Computed values

* substrate-free Hf₀.₅Zr₀.₅O₂ film with a thickness of 8 cation layers, cut parallel to the (011) plane of the polar Pca21 crystal, polar axis c, Hf and Zr in alternate planes, with 1 × (O added as a peroxide) on each face per 37 Å² cell, faces named by its polarization as cut: r2SCAN+rVV10 (remark: not checked against measurements; the film left that phase as it relaxed, and what it became depends on the search) avg. cation Bader charge, cation layer no. 1 from positive polar face 2.61 e, avg. cation Bader charge, cation layer no. 2 from positive polar face 2.65 e, avg. cation Bader charge, cation layer no. 3 from positive polar face 2.65 e, avg. cation Bader charge, cation layer no. 4 from positive polar face 2.66 e, avg. cation Bader charge, cation layer no. 5 from positive polar face 2.66 e, avg. cation Bader charge, cation layer no. 6 from positive polar face 2.65 e
* Sb₂Te₃, recoil event initiated on the antimony sublattice, tetradymite structure, site with 6 Te neighbours, 140 atoms, T = 0 K, r2SCAN+rVV10 lattice, knock-on along [-0.07 1 -0.93 -0.04] at 44° to the closest bond direction, path passing 2.0 Å from the Sb atom 3.8 Å ahead: r2SCAN molecular dynamics (remark: not checked against measurements) Ed (any lasting lattice damage) 9.52 eV
* an O dangling bond (backed by two Hf) with Cl in place of the O near the interface of amorphous HfO2 on monolayer MoS2, 1.4 Å into the amorphous HfO2 from interface 2: HISS (remark: one site in one model; shallow levels aren't counted) charge state stable throughout the bandgap of single-layer MoS₂ 0.00 e
* reaction Mo(CH2CHCH2)Cp(CO)2* + O* → Mo(CH2CCH2)Cp(CO)2* + OH* on Mo(321) precovered with 10.8 O per nm², cell cross-section 1.67 nm^2: RPBE//rev-vdW-DF2 (remark: the barrier may be far too high, as the path may not begin at the reactant's lowest pose; the clean surface was searched harder than the layer; it binds differently on the clean surface; the clean surface's cell may differ in width; the clean surface's value is doubtful) transition-state energy relative to that on the clean surface, both referenced to the gas phase 6.77 eV